Simulation summary

With r2SCAN+D4, we obtain for the (110) surface of BSi2P (I-42d) (15.8 Å film) a surface energy of 2.06 J/m2.

Calculations on the (0 1 0) surface of orthorhombic Ti$_3$Ir (Immm, no. 71) (6.6-Å-thick slab) with PBEsol yield an E$_{vac}$ − E$_F$ of 4.52 eV.

With HSE06, we obtain for a neutral Sb vacancy (site 6 of 6) in monoclinic Ga$_5$AlSb$_6$ (Pm, no. 6) (supercell of 24 atoms) a theoretical E$_{gap}$ (HOMO-LUMO) of 0.000 eV.

With HISS, we obtain for the (1 1 0) surface of tetragonal MoRu$_2$Ni$_2$ (I4mm, no. 107) (3.7-Å-thick slab) an E$_{vac}$ − E$_F$ of 4.70 eV.

With r²SCAN, we obtain for a neutral B-on-Si antisite in T2-Ta$_5$B$_2$Si (I4/mcm, no. 140) (supercell of 32 atoms) an electronic DOS in a window of about ±0.4 eV centered on the Fermi energy of 0.360 states/eV per atom.

Calculations on substitutional vanadium on the Cd site (next to 4 Te) in monoclinic Cd$_3$Hg$_2$Se$_2$Te$_3$ (Cm, no. 8) (sublattice concentration 1/9) with HSE06 (remark: doubtful) yield a theoretical largest E$_g$ near the Fermi energy of 0.308 eV.

With HSE06, we obtain for the (0 0 1) surface of monoclinic CsAuSe$_2$S (C2/c, no. 15) (7.0-Å-thick slab) a surface energy of 0.06 J/m2.

Calculations on a neutral Ge vacancy (next to 2 Ge and 2 Si) in rhombohedral SiGe (R3, no. 146) (supercell of 32 atoms) with r²SCAN yield a theoretical E$_{gap}$ (HOMO-LUMO) of 0.000 eV.

With r2SCAN+rVV10, we obtain for the (10-10) surface of rhombohedral CaMgSc$_2$Zn$_4$ (R-3m, no. 166) (6.8-Å-thick slab) a surface energy of 1.32 J/m2.

Calculations on orthorhombic SrAg$_2$TeS (Cmcm, no. 63) with r²SCAN yield a cell volume per atom of 26.1 A^3/atom.

With r²SCAN, we obtain for a neutral Si vacancy (site 8 of 11) in monoclinic Ge$_5$Si$_{11}$ (Cm, no. 8) (supercell of 32 atoms) an average outward displacement of the defect's nearest neighbors of -0.114 angstrom and a maximum host-atom displacement of 0.366 angstrom.

With mBEEF, we obtain for a thin film exposing the (10-10) face of ScZr$_8$ (film thickness ca. 7 Å, Miller–Bravais indices {11-20} in the hexagonal parent, Hf substitution at the outermost Zr positions) an E$_{vac}$ − E$_F$ of 4.14 eV.

Calculations on substitutional Mn on the Mo site in Chevrel-phase Mo$_3$S$_4$ (sublattice concentration 1/12) with r²SCAN yield a unit cell dimension a of 9.290 angstrom, a c of 10.83 angstrom, an average of the 10 shortest interatomic distances from the doping site of 2.559 angstrom and a relative change in volume per atom of -0.401 %.

Calculations on monoclinic HfVS$_2$Se$_2$ (Cm, no. 8) with HSE06+D3(BJ) yield an electronic DOS in a window of about ±0.2 eV centered on the Fermi energy of 0.220 states/eV per atom, a spin polarisation of the electronic states near the Fermi level of 55.58 % and a maximum local spin moment of 1.540 μB.

Calculations on a neutral F vacancy in CaInVF6 (P312) (27-atom cell) with PBEsol yield a net magnetic moment of the simulation cell (spin only) of 7 μB and a maximum local spin moment of 1.893 μB.

Calculations on a neutral Y vacancy in trigonal Y$_3$IrRhPtZn$_3$ (P3, no. 143) (supercell of 27 atoms) with r2SCAN+SOC yield an electronic DOS in a window of about ±0.4 eV centered on the Fermi energy of 0.449 states/eV per atom.